HfCeLi2Se4 (P2/m) by r²SCAN => average net Bader charge per Li atom 0.91 e, average net Bader charge per Ce atom 1.68 e, average net Bader charge per Hf atom 1.94 e, average net Bader charge per Se atom -1.36 e